formula	case	theory	remark	E_a from the adsorbed reactant [eV]	E_TS relative to the gas-phase reactant [eV]
reaction Ir(EtCp)(cod)* → Ir(EtCp)* + cod* on Ir(211) precovered with 7.7 CO per nm²	1.82 nm² cell, cod: 1,5-cyclooctadiene	rev-vdW-DF2	this method missed its lab check on clean surfaces' barriers; the path may rise further; only an estimate, as no saddle converged	3.61	1.73